formula	space group	case	functional	remark	²⁷Al isotropic hyperfine coupling constant [MHz]	axial part b of the aluminum-27 hyperfine interaction (A∥ = A_iso + 2b) [MHz]
corundum (alumina)	-	Hf_Al, charge 0, spin 1/2, about C3 symmetry, nucleus: Al with 6 O at 1.85 to 1.99 Å, 5.02 Å from the atom with the most spin, mean of 3 alike	r2SCAN on HSE06 geometries	the isotropic part lacks core polarization	5.56	0.35
wurtzite aluminum nitride	P63mc	N_i, charge +2, spin 1/2, about C1 symmetry, nucleus: Al with 4 N at 1.86 to 1.90 Å, 4.46 Å from the atom with the most spin	PBEsol on HSE06 geometries	the isotropic part lacks core polarization	7.42	1.09